DFT results

Q: What does HSE give for Zn2ZrTiN4 [P2/m]?
A: The formation energy from the elements is -0.87 eV per atom.

Q: What does MS1 give for ordered SrCaMg0.5Cd0.5AsSb [Cm]?
A: The formation energy from the elements is -1.00 eV per atom.

Q: What does vdW-DF3-opt1 give for IrCuAl2 [Cmme]?
A: The formation energy from the elements is -0.67 eV per atom.

Q: What does PET-OMAD-S (machine-learned potential) give for B2NP [I-42d]?
A: The formation energy from the elements is -0.52 eV per atom.

Task: estimate the PET-OMat-S (machine-learned potential) result for SrBaTi2N4 [P4mm].
Answer: formation energy from the elements -1.36 eV per atom

Task: estimate the r²SCAN result for Hf4SnC2As [P-6m2].
Answer: formation energy from the elements -1.00 eV per atom

Task: estimate the r²SCAN result for MoCo intermetallic [Pmma].
Answer: formation energy from the elements 0.17 eV per atom

Task: estimate the SevenNet-0 (machine-learned potential) result for CaPdF6 (calcium palladium fluoride) [Fm-3m].
Answer: formation energy from the elements -2.22 eV per atom

Q: What does MACE-MPA-0 (machine-learned potential) give for ordered Rb0.5K0.5O [C2/c]?
A: The formation energy from the elements is -1.14 eV per atom.

Task: estimate the HSE result for ordered Hf2Ga0.5Al0.5N [P-6m2].
Answer: formation energy from the elements -1.15 eV per atom

Q: What does PBEsol+SOC give for Cu3AuI4 (copper gold iodide) [P-43m] (remark: doubtful: it includes the strain energy of another functional's geometry)?
A: The formation energy from the elements is -0.19 eV per atom.

Task: estimate the HSE result for LaIr2B2C [I4/mmm].
Answer: formation energy from the elements -0.64 eV per atom

Task: estimate the GGA-PBEsol result for ZrAuSn2 intermetallic [P4/mmm].
Answer: formation energy from the elements -0.41 eV per atom

Q: What does GGA-PBEsol give for Sc3SnC [Pm-3m]?
A: The formation energy from the elements is -0.87 eV per atom.

Q: What does r2SCAN+rVV10 give for BaLu2O4 (barium lutetium oxide) [Cmcm] (remark: doubtful: it includes the strain energy of another functional's geometry)?
A: The formation energy from the elements is -3.61 eV per atom.

Task: estimate the HSE06+D3(BJ) result for InGaTeS2 [Cmc2_1].
Answer: formation energy from the elements -0.69 eV per atom

Q: What does r2SCAN-L give for YGaCO [R-3m] (remark: doubtful: it includes the strain energy of another functional's geometry)?
A: The formation energy from the elements is -1.50 eV per atom.

Q: What does r2SCAN+rVV10 give for ordered ZrS0.5Se0.5Te [Pm]?
A: The formation energy from the elements is -1.39 eV per atom.

Task: estimate the HSE result for In4AlN2Sb3 [R3m].
Answer: formation energy from the elements 0.17 eV per atom

Q: What does r2SCAN+D3(BJ)-ATM give for Mg2BeS3 (magnesium beryllium sulfide) [Cc]?
A: The formation energy from the elements is -1.52 eV per atom.

Q: What does HSE give for Zn4OTeS2 [P-42m] (remark: doubtful: it includes the strain energy of another functional's geometry)?
A: The formation energy from the elements is -0.84 eV per atom.

Q: What does LDA give for WIr4Al5 intermetallic [P4/mmm] (remark: doubtful: it includes the strain energy of another functional's geometry)?
A: The formation energy from the elements is -0.77 eV per atom.

Task: estimate the GGA-PBEsol result for Sr2CrWO6 [I4/m].
Answer: formation energy from the elements -2.61 eV per atom

Task: estimate the optPBE-vdW result for Y2Au2In intermetallic [Cmmm].
Answer: formation energy from the elements -0.79 eV per atom

Task: estimate the GGA-PBEsol result for K3CuO2 (potassium copper oxide) [Ibam].
Answer: formation energy from the elements -1.00 eV per atom

Q: What does GGA-PBEsol give for Hf2ZrGa3Al6 intermetallic [Fmmm]?
A: The formation energy from the elements is -0.47 eV per atom.

Task: estimate the HSE result for TaNbV intermetallic [Imma].
Answer: formation energy from the elements -0.03 eV per atom

Task: estimate the HSE result for ZrAuAg intermetallic [I4mm] (remark: doubtful: it includes the strain energy of another functional's geometry).
Answer: formation energy from the elements -0.34 eV per atom

Q: What does r²SCAN give for NaBaTa2O6 (sodium barium tantalum oxide) [P4/mmm]?
A: The formation energy from the elements is -3.02 eV per atom.

Task: estimate the r²SCAN result for MgAu2Sn intermetallic [P4/mmm].
Answer: formation energy from the elements -0.26 eV per atom

Task: estimate the BEEF-vdW result for MgNi3Sc4 intermetallic [Im-3m].
Answer: formation energy from the elements -0.31 eV per atom

Q: What does r²SCAN give for ordered In0.2Ga0.8As0.8Sb0.2 [Cm]?
A: The formation energy from the elements is -0.38 eV per atom.